First-principles data

GaAs:Zn (50% GaSb, [Zn] = 10^19.3 cm⁻³, growth temperature 550 °C, anion share 0.3) by our DFT code (r2SCAN) (remark: an upper limit) => log10 of the compensating charge density in cm⁻³ 12
Ga-doped Ge with a doping level of 10^20.22 cm⁻³ and a growth temperature of 900 °C by HSE (25% exact exchange in Si, 33% in Ge) defect energies with mass action (remark: an upper limit) => log10 of the compensating charge density in cm⁻³ 12
InSe:Cd (40% GaSe, [Cd] = 10^16.7 cm⁻³, growth temperature 650 °C, anion share 1) by VASP (PBEsol with hybrid band edges) => log10 of the compensating charge density in cm⁻³ 16.69, log10 of the solubility limit in cm⁻³ 17.43
10^18.5 cm⁻³ Nb-doped MoTe2 from growth at 650 °C and anion share 0.3 by our DFT code (r2SCAN) (remark: an upper limit) => log10 of the compensating charge density in cm⁻³ 12
10^18.3 cm⁻³ Ta-doped MoS2 from growth at 480 °C and anion share 0 by VASP (PBEsol with hybrid band edges) (remark: an upper limit) => log10 of the compensating charge density in cm⁻³ 12
10^19 cm⁻³ Be-doped BAs from growth at 900 °C and anion share 1 by VASP (PBEsol with hybrid band edges) (remark: an upper limit) => log10 of the compensating charge density in cm⁻³ 12
as-grown cubic BN with 10^18.78 cm⁻³ Be doping (growth conditions: 900 °C, anion share 1) by our DFT code (r2SCAN) (remark: an upper limit) => log10 of the compensating charge density in cm⁻³ 12
10^19 cm⁻³ Nb-doped WS2 from growth at 900 °C and anion share 0.7 by VASP (PBEsol) (remark: an upper limit) => log10 of the compensating charge density in cm⁻³ 12
Cu2O, doped with 10^18.5 cm⁻³ N, grown at 600 °C with anion share 1 by our DFT code (r2SCAN) => log10 of the compensating charge density in cm⁻³ 13.69
crystal of CuGaO2 grown at anion share 0.55, copper share 1 and a temperature of 1100 °C, with magnesium doping of 10^19.7 per cm³ by VASP (PBEsol) => log10 of the compensating charge density in cm⁻³ 17.14
B-doped Ge with a doping level of 10^20.21 cm⁻³ and a growth temperature of 450 °C by VASP (PBEsol with hybrid band edges) (remark: an upper limit) => log10 of the compensating charge density in cm⁻³ 12
10^19.45 cm⁻³ Na-doped SnSe from growth at 200 °C and anion share 1 by VASP (PBEsol) (remark: an upper limit) => log10 of the compensating charge density in cm⁻³ 12